DFT results

PET-OMat-S (machine-learned potential) run on WMo2CrN4 (P-6m2) (remark: without LO-TO splitting) finished: highest-frequency Γ mode without LO–TO splitting = 618 cm-1
DFT-LDA run on La7In (Fm-3m, cubic), point defect Ga_In, 1 in 4 finished: density of electronic states g(E) within roughly 0.4 eV on either side of the Fermi level = 1.294 states/eV per atom
HSE06 hybrid DFT run on InSb-I, point defect Y_In, 1 in 16 finished: computed width of the largest electronic gap close to EF = 0.667 eV, computed highest occupied to lowest unoccupied eigenvalue gap = 0.667 eV; vs experimental value: undoped InSb (sphalerite, F-43m): band gap = 0.18 eV (at Γ)
PBEsol+DMFT run on VTlF2 (R-3m) finished: computed band gap Eg = 0.00 eV
HSE06 hybrid DFT run on YSc2Te4, (001)-oriented film, about 13 Å thick (on the ordered crystal's own axes), with Se for the outermost Te finished: computed band gap Eg = 0.00 eV
DFT (PBEsol) run on InAl3As2Sb2 (P3m1, trigonal) finished: elastic stiffness constant C44 = 22.59 GPa, VRH Poisson's ratio = 0.295, calculated Vickers hardness (empirical relation) = 4.035 GPa, polycrystalline P-wave velocity = 4.514 km/s, polycrystalline transverse sound velocity = 2.436 km/s, Debye temperature from elastic wave velocities = 269.3 K
r2SCAN meta-GGA run on TaMoSi (P-62m, hexagonal), (10-10) face, 17.9 Å film finished: average nearest-neighbour interatomic distance = 2.549 angstrom, film thickness t from the outermost nuclear positions = 16.29 angstrom, minimum atomic pair distance r_min = 2.423 angstrom
DFT (PBEsol) run on TlInF3 (C2/m, monoclinic), (010) face, 4.4 Å film finished: specific surface energy = 0.23 J/m^2